fluorite-type CoSi2 in Fm-3m, +1.5% uniaxial strain along [001], other dimensions held by PET-MAD-S 1.6 (machine-learned potential) (remark: without LO-TO splitting) -> highest Γ-point phonon frequency 302 cm-1
TiMo2CN2 in No. 187 by SevenNet-0 (machine-learned potential) -> elastic modulus C44 79.48 GPa, Hill-averaged Poisson ratio 0.355, longitudinal wave speed c_L in a polycrystal 7.676 km s⁻¹, isotropic aggregate V_S 3.635 km s⁻¹, Θ_D (elastic) 558.8 K
griceite (LiF), +0.5% [001] uniaxial strain by WC -> effective mass of electrons 0.89 m_e
ZnCu2Ge in No. 225 by LDA -> atomic volume 12.8 Å³ per atom